RbK2LaBr6 in R3; MACE-MPA-0 (machine-learned potential); B0: 12 GPa
ordered Mg0.4Cd0.6S in No. 160, ε_biax = +0.75% in the (0001) plane; PET-OMAD-S (machine-learned potential); elastic strain energy: 0.842 meV/atom; avg. in-plane stress (+ = tension): 0.730 GPa
YSi2NbO8 in I-4m2; DFT-HSE06; calculated band gap Eg: 4.2 eV
Ba4LiAg3P4 in No. 44; DFT-PBEsol; Voigt–Reuss–Hill shear modulus: 35.25 GPa; polycrystalline Young's modulus (Hill): 87.06 GPa; highest phonon frequency at q = 0 for the cell used in the calculation: 382.7 1/cm; mixing enthalpy with respect to P63/mmc BaAgP and P63/mmc BaLiP: -0.102 meV/atom; Poisson's ratio from the Hill-averaged bulk and shear moduli: 0.235; longitudinal wave velocity of the polycrystalline aggregate: 4.271 km s⁻¹